GeSi3C3Sn (#1), P incorporated on the C sublattice (P(C)) (site 6 of 6), 1 out of 12 by r2SCAN+SOC -> mean density of states in a window of roughly ±0.4 eV centred on EF 0.158 states/eV per atom